DFT results

formula & case & theory & remark & initial-state Ga 1s core-level shift (CLS) from the mean Ga binding energy in the defect-free film [eV] & initial-state contribution to the Ga 1s binding energy shift, referenced to the same atom with no defect present [eV] \\
\hline
low-density amorphous structure of InGaZnO4 at 4.75 grams per cubic centimetre & Ga atom (bonded to 4 O; 2.58 Å from the defect) at an O vacancy (charge +2; the missing O was bonded to 1 In and 2 Ga; nearest metals In at 2.5 Å, Ga at 2.6 Å, Ga at 2.8 Å, Zn at 3.3 Å and Zn at 3.3 Å) & r²SCAN & not checked against measurements; a learned potential made the glass; without the cell's charged background, about 0.2 eV higher per unit of positive charge; with the core hole its sign may differ & 0.47 & 0.41 \\